MgAl (space group R-3m) (+1.5% uniaxial strain along [1-100]) was studied in DFT (PBEsol), where its average Poisson strain equals -0.297 %.
InAl2P3 (space group P3m1) (+1% axial strain in the [1-100] direction) was studied in DFT (PBE), where its average Poisson strain equals -0.250 %.
Within DFT (PBEsol), beta-Sn3N4 (space group P63/m) (-1.5% axial strain in the [0001] direction) is found to have an average Poisson strain of 0.421 %.
Within DFT (PBEsol), Mn4Te3Se (space group R-3m) (-0.75% uniaxial strain along [0001]) is found to have an average Poisson strain of 0.243 %.
α-Cr2O3 (-2.25% axial strain in the [0001] direction) was studied in DFT (PBEsol), where its average Poisson strain equals 0.966 %.
Within DFT (PBEsol), SnC (space group P63mc) (+1.5% axial strain in the [1-100] direction) is found to have an average Poisson strain of -0.313 %.
Within DFT (PBE), KLaRu2O6 (space group P4/mmm) (-1.2% axial strain in the [001] direction) is found to have an average Poisson strain of 0.483 %.
Within DFT (PBE), Eu2STe (space group P4/mmm) (-1% uniaxial strain along [001]) is found to have an average Poisson strain of 0.072 %.
Within PBE+D3(BJ), Al4TeSe2S (space group P3m1) (-0.8% axial strain in the [1-100] direction) is found to have an average Poisson strain of 0.175 %.
Within DFT (PBE), hexagonal K2CO3 (+1.5% axial strain in the [0001] direction) is found to have an average Poisson strain of -0.310 %.
Within DFT (PBEsol), CuInSn2P4 (space group I-4) (-1.2% axial strain in the [001] direction) is found to have an average Poisson strain of 0.415 %.
Within DFT (PBEsol), Ge3Si (space group P3m1) (-0.5% axial strain in the [0001] direction) is found to have an average Poisson strain of 0.076 %.
Within DFT (PBE), SnSi7C8 (space group R3m) (-1% uniaxial strain along [11-20]) is found to have an average Poisson strain of 0.150 %.
Within DFT (PBEsol), TaNbC2 (space group R-3m) (-1.5% axial strain in the [1-100] direction) is found to have an average Poisson strain of 0.382 %.
Within DFT-LDA, GaAlN2 (space group P3m1) (-2.25% uniaxial strain along [11-20]) is found to have an average Poisson strain of 0.550 %.
Hf2Zr4CB5 (space group P3m1) (-1% axial strain in the [0001] direction) was studied in DFT (PBEsol), where its average Poisson strain equals 0.346 %.
Ge3Si3N8 (space group R3) (-0.75% axial strain in the [0001] direction) was studied in DFT (PBE), where its average Poisson strain equals 0.146 %.
NaHF2 (space group R-3m) (-3.6% uniaxial strain along [0001]) was studied in DFT (PBEsol), where its average Poisson strain equals 1.675 %.
rutile IrO2 (+2% axial strain in the [001] direction) was studied in r2SCAN meta-GGA, where its average Poisson strain equals -0.637 %.
Within r2SCAN+rVV10, TaMoPt2Se8 (space group P-6m2) (-0.8% axial strain in the [1-100] direction) is found to have an average Poisson strain of 0.191 %.
Within DFT (PBE), AgCu7O4 (space group R-3m) (-1.5% axial strain in the [1-100] direction) is found to have an average Poisson strain of 0.728 %.
Within r2SCAN meta-GGA, alpha-Sr3P2O8 (+2% axial strain in the [11-20] direction) is found to have an average Poisson strain of -0.516 %.
Ba2TiSnO6 (space group P4/mmm) (+2% axial strain in the [001] direction) was studied in DFT (PBE), where its average Poisson strain equals -0.490 %.
CdSn3S4 (space group R-3m) (+1.5% axial strain in the [0001] direction) was studied in DFT (PBE), where its average Poisson strain equals -0.481 %.
Within DFT (PBE), Co7Pd3 (space group P3m1) (-1% axial strain in the [1-100] direction) is found to have an average Poisson strain of 0.317 %.
Within DFT (PBE), WPt (space group P4/mmm) (-4.5% axial strain in the [110] direction) is found to have an average Poisson strain of 1.933 %.
IrCo2 (space group P3m1) (+0.5% axial strain in the [1-100] direction) was studied in DFT (PBE), where its average Poisson strain equals -0.132 %.
SiO2 (space group P6222) (+2% axial strain in the [0001] direction) was studied in r2SCAN meta-GGA, where its average Poisson strain equals -0.827 %.
Within DFT (PBEsol), CoAgCu2Al6 (space group P3m1) (-0.8% axial strain in the [0001] direction) is found to have an average Poisson strain of 0.138 %.
Zn3GaAlO6 (space group R3m) (-3% axial strain in the [0001] direction) was studied in DFT (PBEsol), where its average Poisson strain equals 0.898 %.
Within r2SCAN meta-GGA, SnBiSbSe4 (space group R3m) (-2% axial strain in the [0001] direction) is found to have an average Poisson strain of 0.639 %.
B3V3N8 (space group P-6) (-1.5% uniaxial strain along [1-100]) was studied in r2SCAN meta-GGA, where its average Poisson strain equals 0.527 %.